r2SCAN gives W2CrNaO8 [P2/c] a net spin moment of 0.00 Bohr magnetons per atom.

PBE predicts that Sr2TiRuO6 [I4/m] (+3% uniaxial strain along [001], other dimensions held) has a net spin moment of 0.20 Bohr magnetons per atom.

WC gives Co2GeSi [P4/mmm] a net spin moment of 0.23 Bohr magnetons per atom.

r2SCAN gives NiRbGeO4 [Pna21] a net spin moment of 0.43 Bohr magnetons per atom.